Calculations on monoclinic TlSr3NiO6 (space group C2/c) with HSE06 yield a maximum absolute local magnetic moment on Ni (atomic-sphere integration) of 0.91 μB.
With r2SCAN, we obtain for cubic ZrFe4In (space group F-43m) a N_4d(EF) of Zr in states/(eV·Zr atom) of 0.87, a N_3d(EF) of Fe in states/(eV·Fe atom) of 1.07, a N_5s(EF) of In in states/(eV·In atom) of 0.019 and a N_5p(EF) of In in states/(eV·In atom) of 0.42.